First-principles data

- CaZn₃O₄ (Pmn2₁): r2SCAN meta-GGA bulk modulus K 123 GPa
- TiV₁₁Ga₃Si (Cm): DFT (PBEsol) bulk modulus K 179 GPa